| Formula | Case | Theory | Remark | Result |
|---|---|---|---|---|
| amorphous In-Ga-Zn-O (In:Ga:Zn = 3:1:1) | Ga atom (bonded to 4 O and 1 H; to 4 O without the defect; 1.79 Å from the defect) at interstitial H (charge -1; as H on metal; nearest metals Zn at 1.6 Å, Ga at 1.8 Å, In at 3.1 Å, In at 3.3 Å and In at 3.3 Å) | r2SCAN | not checked against measurements; a learned potential made the glass; usually not the lowest form at this charge; without the cell's charged background, about 0.2 eV higher per unit of positive charge; with the core hole its sign may differ | Ga 1s binding energy shift in the initial-state approximation, relative to the Ga mean in the pristine film 0.05 eV; initial-state Ga 1s core-level shift (CLS) from the same atom's binding energy in the pristine structure 0.08 eV |
| (001)Si/Si3N4 structure | N atom (bonded to 3 Si at 1.68 to 1.72 Å; 3.4 Å from the defect's centre; 3.8 Å into the amorphous Si3N4 from the other interface) at interstitial H (charge +1; 4.2 Å into the amorphous Si3N4 from the interface) in a stack | HSE06 ΔSCF | atoms' shifts narrowly missed their lab check; one small model of the interface | N 1s BE shift vs. the same atom without the defect 0.89 eV |
| ZrO2:Ca (Pca2₁, 6.25% cation-site substitution, 3.12% of O sites vacant for charge balance) | 0% biaxial strain relative to the polar phase's (111) plane, lowest-energy orientation for this phase, one Zr30Ca2O62 SQS cell | r2SCAN+rVV10 | the best-oriented polar phase is strongly distorted | effective coordination number of calcium 6.9; average bond length of Ca 2.376 Å; effective coordination number of zirconium 6.6; average bond length of Zr 2.145 Å; effective coordination number of oxygen 3.4; average bond length of O 2.152 Å |
| GaP | tin at the phosphorus position (Sn_P), spin state with total moment 1 μB for defect charge 0 and 0 μB for defect charge -1 | HISS | - | configuration-coordinate difference ΔQ between the q = 0 and q = -1 equilibrium geometries 2.00 amu^½ Å; maximum atomic displacement between charge states 0 and -1 0.12 Å |